At the PBE0-D3(BJ)//ωB97X-D3(BJ) level, the gas-phase dissociative electron attachment e⁻ + CoMe(CO)3 → CoMe(CO)2⁻ + CO (remark: not checked against measurements; the double hybrid and the other functionals disagree; a ground state's spin is unsure) shows a thermodynamic threshold (T = 0 K) of -0.23 eV. At the transition-state theory on optB88-vdW//r²SCAN+rVV10 level, the reaction O-H* + AlMe3 → O-AlMe2* + CH4 (AlMe3 = trimethylaluminium) on amorphous Al2O3 with 7.2 OH per nm² (1.11 nm² cell, gas at 10 Pa) (remark: r2SCAN+rVV10 missed its lab check on sticking probabilities; a lower path may exist; includes a surface proton's move; one patch of a glass that a learned potential made; the slab has a lower form) shows an Arrhenius activation energy of the reaction from the adsorbed state at 250 °C of 0.19 eV and a log k (base 10, k in s⁻¹) for the surface reaction from the adsorbed state at 250 °C of 11.0. At the B2GP-PLYP-D3(BJ)//ωB97X-D3(BJ) level, gaseous TiCl2(NMe2)⁻ (triplet, anion of: dichloro(dimethylamido)titanium) (remark: the singlet is spin-contaminated, so the true gap may differ much) shows a S–T gap E_singlet − E_triplet (without ZPVE) of 0.25 eV. At the ωB97M-V//ωB97X-D3(BJ) level, the gas-phase dissociative electron attachment e⁻ + BH2(NMe2) → BH2 + NMe2⁻ (remark: not checked against measurements) shows a thermodynamic threshold (T = 0 K) of 5.23 eV. According to PBEsol ΔSCF on r²SCAN+rVV10 geometries, a C atom (in C6H18MoN3; bonded to 3 H and N; one of 6 alike) of reacted Mo(NMe2)4 (split into C6H18MoN3 (on O) and C2H6N (on Si)) on dehydrated a-SiO2 (strained, exposed Si sites, 1.4 free OH nm⁻²) (coverage 0.69 per nm²) (remark: not checked against measurements; one small patch, and a learned potential made the glass; the surface is metastable, as it has a lower form; other products may be lower) has a core-level C 1s binding-energy shift (relative to C bonded to 3 H and N in gaseous Mo(NMe2)4) of -0.02 eV. According to r2SCAN, a Zn atom (bonded to 4 O; 2.56 Å from the defect) at interstitial H (charge -1; as a hydroxyl; nearest metals Zn at 2.6 Å, Ga at 2.6 Å, Ga at 2.7 Å, In at 3.3 Å and In at 3.3 Å) in amorphous 1:3:2 indium-gallium-zinc oxide (remark: such values missed their lab check; a learned potential made the glass; metals trap two of the electrons, and in HSE06 such forms are almost never as stable as charge +1) has a zinc-67 quadrupolar coupling C_Q of -21.1 MHz and a ηQ of 0.50. According to r²SCAN+rVV10, a rearranged configuration of the OH-covered amorphous InGaZnO4 surface after exchange of 0.9 OH groups per nm² for F (1.16 nm² cell) (remark: one patch of a glass that a learned potential made) has a valence band edge of the top half of the slab, referenced to the vacuum level of -6.37 eV and a conduction band edge of the slab's upper half on the absolute (vacuum) scale of -4.28 eV. According to r2SCAN, a Ga atom (neighbours O at 1.84, 1.87, 1.87 and 1.89 Å; nearest metal Ga at 3.09 Å; 4.93 Å from the defect) at an O vacancy holding one H (charge 0; as H on metal; the missing O was bonded to 3 Ga; nearest metals Ga at 1.9 Å, Ga at 2.0 Å, Ga at 3.0 Å, Ga at 3.0 Å and Ga at 3.0 Å) in am-Ga2O3 (remark: not checked against measurements; a learned potential made the glass; this method's Ga and In couplings were 30 to 70% too small in two measured radicals; the isotropic part lacks core polarization; this form is never the stable one in HSE06) has an isotropic component of the ⁶⁹Ga hyperfine coupling tensor of 177 MHz, a principal value of A(⁶⁹Ga) with the smallest magnitude of 173 MHz, a ⁶⁹Ga hyperfine principal value (intermediate in magnitude) of 173 MHz and a ⁶⁹Ga HFC tensor principal value of greatest magnitude of 184 MHz. According to RPBE//rev-vdW-DF2, Cu(dmap)2 adsorbed on Al-terminated θ-CuAl2(001) precovered with 5.5 CH3 per nm² (1.83 nm² cell, dmap: 1-dimethylamino-2-propoxide) (remark: the same calculation in rev-vdW-DF2 missed its lab check on clean surfaces; the surface itself rearranges; the layer rearranges into a higher form than its reference, and a lower one may exist; it binds differently on the clean surface) has an adsorption energy difference from the bare surface (positive if weaker) of 2.16 eV. At the PBEsol level, the band of the skeletal bend at N bonded to two C and Ge (mixed with the Ge-N stretch of N bonded to two C and Ge; skeletal bend at Ge bonded to three Ge and N; one mode per cell) at the reacting site after the step Ge-H* + SiMe3(NMe2) → Ge-NMe2* + SiHMe3 on (2×1)-reconstructed Ge(100) surface with each dimer atom capped by a single H (1.3 nm² cell) (remark: not checked against measurements; the product may have lower forms; rough, from few k-points) shows a sum of the two in-plane components of the infrared intensity per cell of 15 km/mol. According to scalar-relativistic r²SCAN, the carbon–rhenium neutral-atom pair in isolation (lowest electronic state found, the interaction energy over the bare nuclei's repulsion) (remark: not checked against measurements; lacks spin-orbit coupling, which matters here) has a Coulomb screening function at an internuclear distance of 1.4 Å of -0.000611 and a Coulomb screening function at an internuclear distance of 1.5 Å of -0.00115. According to rev-vdW-DF2, SiBr2Cl adsorbed on Si-terminated C54-TiSi2(111) has a net QTAIM charge on the adsorbate of -0.53 e, an adsorbate-induced work function change, one adsorbate per 1.36 nm² of 0.60 eV and an upper end of the adsorbate's harmonic vibrational spectrum of 449 1/cm. According to r²SCAN-D4//PBE0-D3(BJ), the gas-phase reaction Se(OEt)2 → SeH(OEt) + MeCHO (remark: not checked against measurements) has an enthalpy of activation, ΔH‡, at T = 298 K for one step of 153.5 kJ/mol. According to HSE06 on r²SCAN+rVV10 geometries, a freestanding Hf0.5Zr0.5O2 membrane with (101) faces and 2 cation layers, derived from the tetragonal P42/nmc polymorph (indexed on a 3.6 × 3.6 × 5.2 Å cell, Hf and Zr in alternate planes, with 4 × (O replaced by 2 F) on each face per 45 Å² cell) (remark: not checked against measurements) has an E(parent bulk) − E(monoclinic P21/c bulk) of 124.8 meV per cation. At the r²SCAN on r²SCAN+rVV10 geometries level, a C atom (bonded to 2 H, N and C; one of 2 alike) of intact adsorbed trimethyl(pyrrolidino)silane on amorphous HfO2 with 6.7 OH per nm² (coverage 0.84 per nm²) (remark: one small patch, and a learned potential made the glass) shows a Q_Bader of C (ground state) of 0.31 e, a Bader charge of C with the core hole (hole charge included) of -0.79 e, an extra electrons in the adsorbate's Bader volumes with the core hole relative to the ground state (overestimate of charge transfer) of 0.11 and a full span of initial-state C 1s XPS shifts within the set of like atoms (highest − lowest) of 0.27 eV. According to r²SCAN with semicore states, an In atom (bonded to 7 O at 2.15 to 2.40 Å) in amorphous 4:2:3 indium-gallium-zinc oxide (defect-free, quenched sample 3) (remark: such values missed their lab check, which had only other elements; a learned potential made the glass) has a C_Q(¹¹⁵In) of -130 MHz. At the rev-vdW-DF2 level, Ru(PF2)(PF3)* dissociation into Ru(PF3)* and PF2* on Ru(0001) shows a Ru-P bond length in the transition state (breaking bond) of 2.67 Å, a rigid-slab imaginary frequency at the first-order saddle point, given as a positive number of 12 1/cm, a net charge on the adsorbate at the saddle point (Bader partitioning) of -0.32 e and a ZPE correction to Ea,fwd of -0.02 eV. At the r²SCAN+SOC + Boltzmann transport with a constant mean free path level, maslovite (BiPtTe) (r2SCAN structure) (remark: the same calculation in r2SCAN missed its lab check; without dispersion, so weakly bound layers or chains may lie too far apart; the mean Hall coefficient's sign depends on the scattering that is assumed) shows an ordinary Hall coefficient R0 in the weak-field limit at 295 K (negative for electron-like carriers) of 0.442 ×10⁻¹⁰ m³/C. At the PBEsol level, TiO2 in the rutile structure with Al on 2 of the Ti sites and 1 O site left vacant in 16 formula units (lowest arrangement found, (110) film strained 50% of the way to the lattice of MoO2, space group Cm, the ideal rutile cell's axes a ≤ b, single domain at 0 K and fixed strain) (remark: the same calculation in r2SCAN+rVV10 missed its lab check; the rutile cell can't hold a distortion that may lower it; for one orientation of the dopants; the cell is polar, so this may be a frozen ferroelectric's response; undoped rutile TiO2 comes out much too soft) shows a smallest principal component of the static permittivity tensor of 73.2, a second-largest eigenvalue of the total (electronic + ionic) dielectric tensor of 164 and a maximum principal static relative permittivity of 196. According to rev-vdW-DF2, gaseous Ru(C5H4Me)(CO)2I (from the crystal with space group P-1, 2 formula units per primitive cell) has a total dipole moment of 6.27 D, a lowest harmonic wavenumber of 23 1/cm, an average Ru–I bond length of 2.714 Å and an average Ru–C bond length of 2.153 Å. At the PBE0-D3(BJ)/SMD//B3LYP-D4 level, the aqueous oxidation of the Si-Ge bond of Si(SiH3)2(OH)-GeH3 (a cluster model of SiGe) by H2O2 (3 further explicit waters, etchant at 1 mol/L, multistep oxidation) (remark: this method missed its lab check; ωB97M-V's barriers for Ge and SiGe are far above those from measured etch rates) shows a ΔG‡(25 °C, largest rise from reactants or any earlier minimum) of 82.9 kJ/mol and a per-bond log10 TST rate (rate in s⁻¹) for 1 M etchant at T = 25 °C of -1.7. According to r2SCAN, an In atom (bonded to 6 O at 2.13 to 2.35 Å) in amorphous 2:2:1 indium-gallium-zinc oxide (defect-free, quenched sample 1) (remark: such values missed their lab check, which had only other elements; a learned potential made the glass) has a C_Q(¹¹⁵In) of 196 MHz and a ηQ of 0.68. According to scalar-relativistic Hartree-Fock, the vanadium–tantalum neutral-atom pair in isolation (lowest electronic state found, relative to the separate atoms) (remark: not checked against measurements; lacks spin-orbit coupling, which matters here) has an interaction energy at a separation of 1 Å of 130.2 eV, an interaction energy at a separation of 1.1 Å of 80.31 eV, an interaction energy at a separation of 1.2 Å of 50.36 eV, an interaction energy at a separation of 1.3 Å of 31.80 eV, an interaction energy at a separation of 1.4 Å of 20.34 eV and an interaction energy at a separation of 1.5 Å of 13.46 eV. According to RPBE + defect scattering theory, Cu on Al's site in Ru2Al3 (I4/mmm) (the 2a Al site) (remark: not checked against measurements) has an orientationally averaged specific residual resistivity (dilute limit) of 28.1 μΩ cm per at.%.